* α-silver gallate: mBEEF (remark: doubtful: it includes the strain energy of another functional's geometry) energy of formation -1.4 eV per atom
* Ta4FeCo (space group I422, No. 97): DFT-r2SCAN energy of formation -0.1 eV per atom
* ZrCuSiP (space group P4/nmm): PET-OMAD-S (machine-learned potential) energy of formation -0.8 eV per atom
* NbWB4 (space group R3m), 1 + 1 superlattice: DFT-HSE06 (remark: doubtful: it includes the strain energy of another functional's geometry) energy of formation -0.6 eV per atom
* cubic Laves phase lanthanum dialuminide: DFT-PBEsol energy of formation -0.5 eV per atom [measured: formation enthalpy -36 kcal/mol (298 K)]
* SnGeSi2C2 (space group I-4m2), 1 + 1 superlattice: DFT-r2SCAN energy of formation 0.5 eV per atom
* tetragonal dimolybdenum boride (space group I4/mcm, No. 140): DFT-HSE06 energy of formation -0.3 eV per atom [measured: formation enthalpy -25.5 kcal/mol (298 K)]
* W4Co (space group I4/m, No. 87): optPBE-vdW (remark: doubtful: it includes the strain energy of another functional's geometry) energy of formation 0.2 eV per atom
* SrMg2AsP (space group Cmmm), 1 + 1 superlattice: PET-MAD-S 1.6 (machine-learned potential) energy of formation -1.0 eV per atom
* Pd4NiCu3 (space group P4/mmm, No. 123): mBEEF (remark: doubtful: it includes the strain energy of another functional's geometry) energy of formation -0.1 eV per atom
* Al6BiSbTe4 (space group P4/nmm), 2 + 2 superlattice: DFT-PBEsol energy of formation -0.1 eV per atom
* ε-titanium(II) oxide: RPA@r2SCAN energy of formation -2.7 eV per atom [measured: TiO (phase not stated): formation enthalpy -518.4 kJ/mol (298 K)]
* CaCoAuGe2 (space group I-4m2, No. 119): PET-OMat-S (machine-learned potential) energy of formation -0.4 eV per atom
* V4Cr (space group R-3m, No. 166): MACE-MPA-0 (machine-learned potential) energy of formation 0.0 eV per atom
* Ti2Co4CuRh (space group P4/mmm, No. 123), 2 + 2 superlattice: DFT (LDA) energy of formation -0.4 eV per atom
* Cs2Cd2SbBi (space group P4mm, No. 99): OFR2 (remark: doubtful: it includes the strain energy of another functional's geometry) energy of formation -0.4 eV per atom
* AuAg2S2 (space group I4/mmm, No. 139): PET-OMat-S (machine-learned potential) energy of formation 0.0 eV per atom
* UAsS (space group P4/nmm, No. 129): DFT (LDA) (remark: doubtful: it includes the strain energy of another functional's geometry) energy of formation -1.1 eV per atom
* Sc4Au2ZnAl (space group R-3m, No. 166): DFT-HSE06 energy of formation -0.6 eV per atom
* Sn2Ge2SeSTe2 (space group Pc, No. 7), 2 + 2 superlattice: DFT-HSE06 energy of formation -0.2 eV per atom
* Hf4Fe3Ir (space group P4/mmm): DFT-r2SCAN energy of formation -0.4 eV per atom
* SbRh3 (space group Pm-3m, No. 221): optB88-vdW (remark: doubtful: it includes the strain energy of another functional's geometry) energy of formation -0.1 eV per atom
* CsKV2N4 (space group F-43m, No. 216): SevenNet-0 (machine-learned potential) energy of formation -0.8 eV per atom
* ZrMnCoSn (space group F-43m): r2SCAN+rVV10 (remark: doubtful: the cells may be in different spin or electronic states, so their differences needn't come from the stated change) energy of formation -0.1 eV per atom
* Ta2CoAgCu4 (space group Pmm2, No. 25), 1 + 1 superlattice: SevenNet-0 (machine-learned potential) energy of formation 0.1 eV per atom
* CrFeIr6 (space group P4/mmm), 1 + 1 superlattice: DFT (LDA) (remark: doubtful) energy of formation -0.1 eV per atom
* MoPdCoNiGe2 (space group P4mm, No. 99), 1 + 1 superlattice: DFT-r2SCAN energy of formation -0.2 eV per atom
* NbS2H, sheet: r2SCAN+rVV10 (remark: doubtful: it includes the strain energy of another functional's geometry) energy of formation -0.9 eV per atom
* Ga2RuIr (space group Fm-3m, No. 225): DFT-PBEsol energy of formation -0.4 eV per atom
* tungsten(IV) sulfide (space group R-3m, No. 166): DFT (LDA) (remark: doubtful: it includes the strain energy of another functional's geometry) energy of formation -0.8 eV per atom [measured: WS2 (P63/mmc): formation enthalpy -62 kcal/mol (298 K)]
* AgAl (space group P2_1/m, No. 11): r2SCAN-L (remark: doubtful: it includes the strain energy of another functional's geometry) energy of formation 0.0 eV per atom
* Ti2Zn3Rh3 (space group R-3m, No. 166), 2 + 2 superlattice: DFT-r2SCAN energy of formation -0.5 eV per atom